Simulation summary

Task: estimate the r²SCAN+rVV10 result for the band of the bend of OH bonded to Si (mixed with the antisymmetric Si-O stretch of OH bonded to Si; motion of the slab's own bonds; the lower in wavenumber of 2 such; 5 modes per cell) on α-quartz SiO2(0001) with 9.7 geminal silanols per nm² (1.4 nm² surface cell) (remark: such values missed their lab check in r2SCAN+rVV10).
Answer: intensity-weighted harmonic frequency ΣI_iω_i/ΣI_i 1003 cm⁻¹ and harmonic wavenumber with deuterium substituted for hydrogen 760 cm⁻¹

Q: What does r²SCAN+rVV10 give for the band of the rock of CH3 bonded to C (mixed with the N-C stretch of CH3 bonded to N; the lower in wavenumber of 2 such; one mode per cell) at the reacting site after the step Si-H* + Hf(NEtMe)4 → Si-NEtMe* + HfH(NEtMe)3 on H/Si(100)-(2×1) at 1 ML coverage (one H on each dimerized Si) (1.2 nm² surface cell) (remark: the product may have lower forms)?
A: The harmonic vibrational frequency is 1017 cm⁻¹.

Q: What does PBEsol give for the band of the C-O stretch of CO bonded to Mo (the lower in wavenumber of 2 such; 4 modes per cell) at the reacting site after the step Mo(CO)6 → Mo(CO)5* + CO on β-Si3N4(0001) surface terminated with 6.0 NH2 and 6.0 NH per nm² (1.5 nm² surface cell) (remark: such values missed their lab check in r2SCAN+rVV10; the product may have lower forms)?
A: The intensity-weighted harmonic frequency ΣI_iω_i/ΣI_i is 1980 cm⁻¹.

Task: estimate the PBEsol result for the band of the twist of SiH2 bonded to Ge and Si (mixed with the rock of SiH3 bonded to Si; one mode per cell) at the reacting site after the step Si2H6(g) → Si2H5* + H* (at two bonded surface atoms (bare Ge and bare Ge)) on otherwise H-covered Ge(110) (1.4 nm² cell) (remark: the product may have lower forms).
Answer: harmonic vibrational frequency 657 cm⁻¹

Q: What does RPBE at r²SCAN's lattice give for the In_Hf–Si_Hf complex in monoclinic hafnium oxide (No. 14) (charge -1, C1 symmetry, local vibrational mode: the highest of 2, mainly a stretch of O-Si) (remark: its lab check passed, but had no case like this)?
A: The harmonic frequency is 948 cm⁻¹.

Q: What does r²SCAN+rVV10 give for the band of the bend of OH bonded to two Al (the highest in wavenumber of 4 such; one mode per cell) at the reacting site before the step O-H* + SiMe3Cl → O-SiMe3* + HCl on surface-hydroxylated α-Al2O3(0001) with bridge-bonded OH at an areal density of 15.3 nm⁻² (1.4 nm² surface cell) (remark: such values missed their lab check in r2SCAN+rVV10)?
A: The harmonic vibrational frequency is 968 cm⁻¹ and the harmonic wavenumber with deuterium substituted for hydrogen is 726 cm⁻¹.

Task: estimate the HSE06 at r²SCAN's lattice result for the Cl_C–H_i complex in 4H-silicon carbide (4H polytype, charge +1, C1 symmetry, local vibrational mode: the 3rd highest of 3, a bend or wag of H across its bond to Si).
Answer: harmonic frequency 1302 cm⁻¹

Task: estimate the RPBE at r²SCAN's lattice result for the V_Ga–F_i complex in gallium nitride (charge -2, Cs symmetry, local vibrational mode: the only one, mainly a stretch of N-F).
Answer: harmonic frequency 829 cm⁻¹

Q: What does r²SCAN give for the Al_Ga–N_O complex in IGZO (No. 10) (Ga and Zn ordered in rows, charge +2, C1 but nearly Cs symmetry, local vibrational mode: the highest of 4 found about its light atoms, mainly a stretch of O-N) (remark: its lab check passed, but had no case like this; the defect has a further local mode, which wasn't calculated)?
A: The harmonic frequency is 996 cm⁻¹, the harmonic LVM frequency (defect nitrogen as ¹⁵N instead of ¹⁴N) is 979 cm⁻¹ and the harmonic vibrational frequency with ¹⁸O substituted for ¹⁶O at an O site 1.40 Å from the defect N atom is 971 cm⁻¹.